Q: What does DFT-HSE06 give for H interstitial in amorphous In-Zn-O (In:Zn = 2:1) (structure 5, 168 atoms per cell, EF = EC, μ = ½E(H2)) (remark: a learned potential made the glass; not checked against measurements; the trap may ionise in a larger cell; includes a lasting rearrangement of the glass)?
A: The formation energy E_f at the most favorable site for OH with two neighboring trapped electrons at charge -1 is 0.44 eV.

Q: What does DFT-HSE06 give for an In monovacancy (V_In) in bixbyite In2O3 [Ia-3] (In site with O coordination number 6 and average bond distance 2.19 Å, supercell moment 2 μB for charge +1, 1 μB for charge 0) (remark: the same atoms are lower as another defect; the carrier changes its orbital on the way; such barriers missed their lab check, and real ones can be far lower)?
A: The classical electron-capture energy barrier from the crossing of the configuration-coordinate curves, initial charge +1 is 0.10 eV and the nonradiative electron capture barrier in the Marcus approximation, charge state +1 before capture is 0.17 eV.